SevenNet-l3i5 (machine-learned potential) gives InGaAl2O6 (R3) an energy of formation of -2.31 eV/atom.
r²SCAN predicts that a 2D sheet of Cu2WS4 (in-plane εxx = εyy = +2%) has an ionization energy of 5.89 eV.
PBE+D3(BJ) gives rhombohedral SbI3 (R-3) a calculated smallest direct gap of 2.000 eV. As measured, SbI3 (R-3) has a band gap of 2.3 eV.
GGA-PBE gives trigonal PbZrNAs (P3m1) a density of states within about 0.2 eV of the Fermi level of 0.454 states/eV per atom and a mean Fermi velocity of 6.185 10⁵ m/s.
GGA-PBE predicts that HfZrTi2O8 (C222) (+3% biaxial strain in the (001) plane) has a calculated smallest direct gap of 2.241 eV.
PBEsol+D3(BJ) gives a sheet of Bi2Te3 a calculated smallest direct gap of 1.392 eV.
DFT-LDA gives monoclinic Ga5AlP5As (Cm) (external pressure of 1 GPa) a longest distance from As to its first shell of neighbours of 2.426 Å and a change in volume of -1.196 %.
BLYP predicts that MoMn5Ir2 (Amm2) has a density of states within about 0.2 eV of the Fermi level of 1.145 states/eV per atom.
DFT-LDA gives tetragonal Sr2TiIrS6 (I4/m) (remark: doubtful: it includes the strain energy of another functional's geometry) an energy of formation of -1.34 eV/atom.
r²SCAN predicts that orthorhombic ordered Sn0.25Ge0.25Si0.5O2 (Cmm2) (ε_biax = -1% in the (001) plane) has a lattice constant a of 6.062 Å, a lattice constant b of 6.203 Å, a lattice constant c of 5.790 Å, a density of 5.728 g/cm³, a mean distance to the nearest neighbour of 1.811 Å and a shortest distance from O to its first shell of neighbours of 1.768 Å.
GGA-PBEsol predicts that orthorhombic FeNi3 (Cmmm) (keeping the PdNi3 lattice) has a calculated band gap of 0.00 eV.
SCAN predicts that tetragonal HfNbO4 (P4/mmm) (remark: doubtful: it includes the strain energy of another functional's geometry) has an energy of formation of -3.20 eV/atom.
GGA-PBEsol gives trigonal ordered Ga0.5Al0.5As (P-3m1) (remark: without LO-TO splitting) a top optical phonon of 261 cm-1.
GGA-PBEsol predicts that cubic Mn3Ge (Pm-3n) (-1% strain applied along the [001] axis) has a net moment of 0.55 μB/atom. When unstrained Mn3Ge (D0_22, I4/mmm) is measured, the saturation moment per atom is 0.23 μB (298 K, composition Mn3.4Ge).
PET-OMat-S (machine-learned potential) predicts that LiCo3O6 (C2/m) has a volume of 10.1 Å³/atom.
GGA-PBEsol gives orthorhombic PbZrO3 (Amm2) (ε_biax = +1.6% in the (010) plane) a mean electron mass of 0.36 m_e.